First-principles data

| Formula | Space group | Case | Theory | Remark | Result |
|---|---|---|---|---|---|
| clean AlN(10-10) | - | etch step *AlCl2 + Cl2(g) → *AlCl2-Cl + Cl (on 1 Al and 1 N) (Cl2 splitting its Cl-Cl bond; once the site has reacted with 2 Cl2), 0.93 nm² supercell | RPBE//r2SCAN+rVV10 | not checked against measurements; a barrierless path may exist; a higher saddle may lie on the way; a lower path may exist; the saddle covers only a later part of the step | energy barrier from the start of the reaction path 0.12 eV; transition state energy with respect to the separated reactants -2.13 eV |
| gas-phase reaction W(iBu)F5 → WF5 + iBu | - | - | a collision-limit estimate on PBE0-D3(BJ) | not checked against measurements | upper limit of log10 k∞ (k∞ in s⁻¹) at 200 °C 0.1; upper limit of log10 k∞ (k∞ in s⁻¹) at 300 °C 3.7; upper limit of log10 k∞ (k∞ in s⁻¹) at 400 °C 6.3 |
| Si(001)-(2×1):H surface (termination intact outside the sites involved) | - | band of the Si-H stretch of SiH bonded to B and two Si (one mode per cell) at the reacting site after the step BH3(g) → BH2* + H* (at the two atoms of one dimer (bare Si and bare Ge)), 2.4 nm² surface cell | GGA-PBEsol | not checked against measurements; the product may have lower forms; rough, from few k-points | IR intensity per cell summed over both in-plane directions 91 km/mol |
| ZnInGaO4 (indium gallium zinc oxide) | R3m | interstitial Au atom, optimal growth conditions for doping, Au at 0 eV on a chemical-potential scale where the pure element is 0 | r2SCAN with HSE06 band edges | a lower state may be missing; not checked against measurements | formation energy at the VBM for charge state +2 0.96 eV; formation energy at the VBM for charge state +1 1.51 eV; ΔH_f (E_F = E_VBM + E_g/2) 3.03 eV |
| non-crystalline In–Ga–Zn oxide with [In]:[Ga]:[Zn] = 3:2:1 | - | In atom (neighbours O at 2.06, 2.09, 2.15, 2.18 and 2.34 Å; nearest metal Zn at 3.01 Å), pristine, quenched model 2 | r2SCAN ΔSCF | not checked against measurements; a learned potential made the glass | XPS chemical shift ΔE_b of the In 3d level relative to its mean in the defect-free film 0.26 eV |
| aqueous cleavage of the Si-O bond of C6H18O3Si3 (SMILES C[Si]1(C)O[Si](C)(C)[O:2][Si:1](C)(C)O1, between its mapped atoms) by OH⁻ | - | plus 3 explicit H2O, etchant conc. 1 M, proceeding associatively | PBE0-D3(BJ)/SMD//B3LYP-D4 | this method missed its lab check | Gibbs free energy of the reactant complex relative to the separated reactants at 25 °C 42.2 kJ/mol; G_rel of the 1st TS (forming Si–O bond, 25 °C, zero at separated reactants) 71.9 kJ/mol; ΔG(INT) vs. separated reactants (adduct, 25 °C) 63.8 kJ/mol; Gibbs free energy of TS2 (Si–O bond cleavage) relative to the separated reactants at 25 °C 74.0 kJ/mol; ΔG_PC relative to isolated reactants (T = 25 °C) 0.6 kJ/mol |
| Si-O hydrolysis step in the dissolution of borosilicate glass by liquid water (cluster model Si(OH)3-OB(OH)2) | - | model with 3 extra explicit waters, reacting associatively in pure water | LC-ωPBE-D3(BJ)/SMD//B3LYP-D4 | this method missed its lab check; the change with temperature is unreliable | log10 of the reaction rate per bond in 1/s from the Eyring equation for pure water at 80 °C -0.1; log10 of the reaction rate per bond in 1/s from the Eyring equation for pure water at 160 °C 0.4 |
| native oxide of tungsten, modeled as amorphous WO3 with 4.1 OH per nm² | - | reaction MoO2Cl2 → MoO2Cl* + Cl*, surface cell area 1.46 nm² | r2SCAN+rVV10 | this method missed its lab check on barriers; one patch of a glass that a learned potential made; the saddle may be that of another motion | E_a from the adsorbed state 0.32 eV; E_TS relative to the separated reactants -0.44 eV |
| rutile TiO2 supercell (8 formula units) with 7 Sn substituting for Ti | - | one quasi-random cell, stress-free, space group Immm | HSE06 on r2SCAN+rVV10 geometries | not checked against measurements | theoretical energy band gap 3.5 eV |
| bond-switch-generated a-SiO2 of normal density | - | one CO molecule, single-cell bottleneck in a ring containing 7 silicon and 7 oxygen atoms, center-to-nearest-atom distance 2.36 Å in the pristine glass, closest approach 2.57 Å between C and O, evaluated at the transition state | r2SCAN+rVV10 | the glass is a bond-switching model | guest harm. vib. freq. (highest, glass fixed) 2150 cm^-1; ω_harm of the guest (2nd highest mode, fixed host) 250 cm^-1; 3rd highest harmonic eigenfrequency of the guest with the glass immobilised 230 cm^-1; guest harm. vib. freq. (4th highest, glass fixed) 210 cm^-1; guest harm. vib. freq. (5th highest, glass fixed) 190 cm^-1 |
| bare RuAl(110) | - | S atom (in OS; bonded to O, and to 2 Ru of the surface) of reacted SOCl2 (split into OS (on Al and Ru) and 2 × Cl (on Al and Ru)), coverage 1.00 per nm² | r2SCAN+rVV10 | other products may be lower | interatomic distance between bonded S and O atoms 1.72 Å; closest S–Ru contact distance to the surface 2.20 Å; maximum S–Ru bond distance to the substrate 2.26 Å; height along the surface normal, measured from the adsorbate-free slab's topmost heavy atom 1.7 Å |
| a-HfO2 with an OH site density of 6.7 sites/nm² | - | reaction C4H12NOSi* + H2O → C4H13NOSi + OH* at a full inhibitor layer of bis(dimethylamino)dimethylsilane (bound by SiMe2(NMe2)2 + H* → SiC4H12N* + C2H7N; 1.7 per nm²), surface cell area 1.19 nm² | ωB97M-V//r2SCAN+rVV10 | r2SCAN+rVV10 missed its lab check on layers' densities and losses; one patch of a glass that a learned potential made | E_a from the adsorbed state 0.56 eV; E_TS relative to the separated reactants -0.02 eV; reaction energy to the adsorbed products, relative to the separated reactants -0.11 eV; energy of the separated products relative to the separated reactants 1.01 eV; E_des of the gaseous product 1.12 eV |
| wurtzite Al0.75Sc0.25N with Y on 8.33% of the cation sites | - | (0001) film at +3% biaxial strain, one quasi-random Al32Sc12Y4N48 cell, uniform polarization reversal through the layered hexagonal structure | DFT-LDA | not checked against measurements | switching barrier E_b 70.6 meV per formula unit; energy of the switched state relative to the initial state, with the dopant sites unchanged 12.3 meV per formula unit |
| gas-phase ion-pair formation e⁻ + InBr3(OMe2) → InBr2(OMe2)⁺ + Br⁻ + e⁻ | - | - | PBE0-D3(BJ)//ωB97X-D3(BJ) | not checked against measurements | reaction threshold energy from thermochemistry at 0 K 6.89 eV |
| CH3CH2CH3 adsorbed on Si-terminated tetragonal MoSi2(112) | - | - | r2SCAN+rVV10//rev-vdW-DF2 | the same calculation in rev-vdW-DF2 missed its lab check on binding energies | G_ads (harmonic), 10 Pa, 200 °C 0.75 eV; G_ads (harmonic), 10 Pa, 300 °C 0.96 eV; G_ads (harmonic), 10 Pa, 400 °C 1.16 eV |
| α-germanium selenide | Pnma | C-on-Se substitution | DD-RSH-CAM | - | d_NN(C–Ge) at q = 0 1.82 Å; C displacement from the ideal lattice site, charge state 0 0.62 Å; d_NN(C–Ge) at q = -1 2.00 Å; C displacement from the ideal lattice site, charge state -1 0.43 Å; d_NN(C–Ge) at q = -2 2.00 Å; C displacement from the ideal lattice site, charge state -2 0.40 Å |
| the gas-phase dissociation InMe(NHMe) → InMe + NHMe | - | - | CCSD(T)//ωB97X-D3(BJ) | not checked against measurements | bond strength (BDE, 0 K) 1.31 eV |
| pristine (110) facet of Mo | - | ordered monolayer of the carboxylic acid C13H23F3O2 (R-COOH → RCOO* + ½ H2, R = 12,12,12-trifluorododecyl) | optB88-vdW on rev-vdW-DF2 geometries | this kind of calculation missed its lab check; at one density or more, a carboxylate has bent over, and binds through its carbon too | most stable coverage by energy per molecule (among 3.58, 4.09 and 4.77) 3.58 molecules/nm² |
| Ti(CH2)(CH3)(a) → Ti(CH3)(a) + CH2(a), TiN(100), N/Ti termination | - | - | harmonic transition-state theory on optB88-vdW//rev-vdW-DF2 | the same calculation in rev-vdW-DF2 missed its lab check on barriers | log₁₀ of the forward rate constant k_f (s⁻¹) at 200 °C -9.3; log₁₀ of the forward rate constant k_f (s⁻¹) at 300 °C -5.4; log₁₀ of the forward rate constant k_f (s⁻¹) at 400 °C -2.7; log10 k_b (s⁻¹ per site, unit coverages) at 300 °C 11.9 |
| Ru(0001) surface covered by a quarter monolayer of oxygen on hcp sites in a (2×2) pattern | - | reaction Hf(NEtMe)4 → Hf(NEtMe)3* + NEtMe* (Hf(NEtMe)4 = tetrakis(ethylmethylamido)hafnium), surface cell area 1.01 nm² | r2SCAN+rVV10 | crowded by its periodic images | d_TS(Hf–N) of the bond cleaved in the reaction 3.03 Å; TS imaginary frequency (lower bound) 69 cm^-1 |
| N occupying the oxygen site in amorphous 2:3:1 In-Ga-Zn oxide | - | averaged over sites | HSE06 hybrid DFT | a learned potential made the glass; not checked against measurements, and a related check on crystals missed; the sites that gave a value needn't be typical | reaction energy for filling the oxygen vacancy with ½N2 (charge state 0 → -1, Fermi level at the CBM, negative if favorable) 0.11 eV; reaction energy for filling the oxygen vacancy with ½N2 (charge state +2 → -1, Fermi level at the CBM, negative if favorable) -0.26 eV |
| V_O in a-Ga-Zn-O (Ga:Zn = 5:1) | - | Δμ = 0 relative to ½O2, E_F = CBM, sample 2 with 174 atoms | HSE06 hybrid DFT | a learned potential made the glass; not checked against measurements | formation energy of the most stable site plus percolation barrier for migration, charge +2 5.24 eV |
| process e⁻ + WCl5(NH2) → WCl5⁻ + NH2 (DEA, gas phase) | - | - | B2GP-PLYP-D3(BJ)//ωB97X-D3(BJ) | not checked against measurements | reaction threshold energy from thermochemistry at 0 K -0.80 eV |
| amorphous silicon nitride with 20 at.% incorporated H (SiN:H, simulated as Si44N62H26) | - | one He atom, bottleneck of one cell, ring atoms: 9 Si and 9 N, center to nearest atom of unperturbed glass: 1.5 Å, shortest contact: 1.73 Å for He–H | r2SCAN+rVV10 | the glass is a bond-switching model | hop length 4.4 Å; max net atomic shift over the hop (glass atoms only) 0.1 Å; barrier height of that single hop above the higher of its two minima, at coarser numerical settings 0.35 eV; single-hop migration barrier from the deeper site (coarser settings) 0.45 eV |
| trigonal Al3Cu2 | P-3m1 | off-center substitutional Cl at the Al site, the 2d Al site | r2SCAN meta-GGA | not checked against measurements | E_f − E_f,min for Cl sites, Cu-rich limit bounded by zero native defect formation energy 0.00 eV; E_f − E_f,min for Cl sites, Al-rich limit bounded by zero native defect formation energy 0.63 eV; defect formation energy relative to the lowest-energy Cl site, with chemical potentials halfway between their extremes 0.23 eV |
| diffusion of the Al vacancy in bulk NiAl | - | - | rev-vdW-DF2 | the same calculation in r2SCAN missed its lab check | migration activation energy 1.67 eV |
| Hf0.5Zr0.5O2 (polar orthorhombic Pca2₁) doped with Ga on 6.25% of the cation sublattice and charge-balanced by vacancies on 1.56% of O sites | - | Hf15Zr15Ga2O63 SQS (one configuration), (001) film strained biaxially by -1%, collective polarization reversal, anions crossing the cation planes, Pbcm-mediated | r2SCAN+rVV10 | not checked against measurements | switching barrier E_b 134.9 meV per formula unit; energy of the switched state relative to the initial state, with the dopant sites unchanged 8.6 meV per formula unit; ½ΔP on switching, c-axis component 70.3 μC cm⁻² |
| gas-phase DEA reaction SbF3 + e⁻ → SbF2⁻ + F | - | - | PBE0-D3(BJ)//ωB97X-D3(BJ) | not checked against measurements | reaction threshold energy from thermochemistry at 0 K 3.48 eV |
| a vacancy of S beside a vacancy of S in the same plane in free-standing monolayer SnS (puckered) | - | - | rev-vdW-DF2 | the same atoms are lower as another defect; an unsure charge correction; such values missed their lab check | E(2+/0) - E_VBM 0.47 eV; E_CBM - E(2+/0) 1.03 eV; position of the +2/0 defect transition level relative to E_vac -4.32 eV |
| anatase titanium dioxide | I41/amd | Cl-on-O substitution | r2SCAN meta-GGA | - | Bader charge on Cl for defect charge state q = +1 -0.61 e |
| gas-phase ion-pair dissociation e⁻ + CoO(OH) → Co(OH)⁺ + O⁻ + e⁻ | - | - | r2SCAN-D4//ωB97X-D3(BJ) | not checked against measurements | reaction threshold energy from thermochemistry at 0 K 11.52 eV |
| 4H-SiC | P63mc | interstitial C, net spin 2 μB at charge 0 and 1 μB at charge -1, in a metastable form at charge 0 | r2SCAN meta-GGA | such values missed their lab check | Franck–Condon relaxation energy in charge state 0 after a vertical transition from charge state -1 0.99 eV; S_HR in charge state 0, from the geometry of charge state -1 22; effective vibrational quantum ħΩ at charge 0 along the generalized coordinate Q between charge states 0 and -1 42 meV; Franck–Condon relaxation energy in charge state -1 after a vertical transition from charge state 0 0.74 eV; S_HR in charge state -1, from the geometry of charge state 0 13; effective vibrational quantum ħΩ at charge -1 along the generalized coordinate Q between charge states 0 and -1 53 meV |